Simulation summary

We ran DFT-PBEsol on Pb3Se2Sn3Te4 [C2/m] and found that its mean atomic volume is 30.6 A^3/atom.
We ran PET-MAD-S 1.6 (machine-learned potential) on InGa2B2As5 [Imm2] and found that its mean atomic volume is 19.6 A^3/atom.
When Fe4Nb [I4/mmm] is calculated with HISS (remark: doubtful: it relaxed to a cell whose proportions differ from the given one's by over 8%), the mean atomic volume is 14.3 A^3/atom.
We ran HISS on ordered HgS0.75Te0.25 [Amm2] and found that its mean atomic volume is 27.6 A^3/atom.